Simulation summary

Formula, Case, Theory, Remark, Cu 2p3/2 core-level binding energy relative to E_F (calibrated against one experimental peak) [eV], Copper 2p3/2 core-electron binding energy shift (ΔCEBE) from the same level in the substrate [eV]
clean Cu(111), "surface Cu atom (bonded to 9 Cu, and to B of the adsorbate; level with the adsorbate-free surface's top heavy atom; one of 2 alike) beside the adsorbed product of the step B2H6 → H* + B2H5* (B2H6 dissociates at its B-H bond), at a coverage of 1.14/nm²", RPBE ΔSCF on r²SCAN+rVV10 geometries, "its lab check passed, but had no case like this; the product may have lower forms", 932.82, 0.01